Compound & Symmetry & Theory & Result \\
\hline
Ca3AlP3 & P2_1/c & r²SCAN & elastic modulus c11 105 GPa; elastic modulus c12 27.2 GPa; elastic modulus c13 35.0 GPa; elastic modulus c22 101 GPa; elastic modulus c23 34.7 GPa; elastic modulus c33 95.4 GPa \\
Cu3Ga4Se8 & P-4 & r²SCAN & elastic modulus c16 0.0 GPa \\
C3H4ON2S & P-1 & r²SCAN+rVV10 & elastic modulus c24 2.1 GPa; elastic modulus c25 11.0 GPa; elastic modulus c26 -1.6 GPa; elastic modulus c34 -0.8 GPa; elastic modulus c35 11.0 GPa; elastic modulus c36 0.6 GPa \\
NiInF6 & P-1 & r²SCAN+U & elastic modulus c45 -0.5 GPa; elastic modulus c46 -13.2 GPa; elastic modulus c56 -25.6 GPa \\